Compound  Symmetry  System  Theory  Theoretical bandgap energy [eV]
ordered BaMg0.5Zn1.5As2  P4_2/mcm  -  DFT-HSE06  0.57
In2Cr2Ti4N5  P-3m1  -  DFT-r2SCAN  0.00
GaKSb4Se12Si2  P-42c  -  DFT-HSE06  2.42
lutetium silver tantalum oxide (Lu11AgTa4O28)  C2  -  r2SCANh  1.51
BaSc6Ge2N4  P4/mmm  -  DFT-r2SCAN  0.00
Cd8GeMg8Te31Zn16  Cm  -  HSEsol  1.53
CaO4Rb2Si  Pca2_1  -  DFT-HSE06  5.21
ordered Ga0.25Al3.75CO4  Pm  -  DFT-r2SCAN  4.26
β''-alumina-type Al10Na2NiO17  -  -  DFT-HSE06  4.92
Ba7Ca8Be(O2)16  P1  no spin  PBE0  5.39
LaReO4(CO3)  Iba2  -  DFT-HSE06  4.78
La2O2Te2Zn  P4_2/nmc  -  r2SCANh  2.59